Formula; Method; Remark; n-type Schottky barrier [eV]; p-type Schottky barrier [eV]
TiPt₃ deposited on SiGe (110); r2SCAN with HSE06 band edges; this method failed its lab check; 0.67; 0.36